First-principles data

Calculations on ordered W0.5Mo0.5N [P3m1] (under biaxial strain of -1% in the (10-10) plane) with PET-MAD-S 1.6 (machine-learned potential) yield a mean atomic volume of 12 A^3/atom.
Calculations on ReO3-type WO3 with GGA-PBE yield a calculated direct gap Eg,dir of 1.649 eV. Experimentally, WO3 (P21/c) has a smallest direct gap of 3.5 eV (direct optical gap, photoelectrochemical).
With GGA-PBE, we obtain for Mn5Al2B2C [R-3m] a unit-cell parameter a of 2.891 Å and a c of 44.70 Å.
Calculations on In6As5N [P31m] (under biaxial strain of +2.4% in the (0001) plane) with PET-OMat-S+D3(BJ) (machine-learned potential) yield a mean atomic volume of 27 A^3/atom.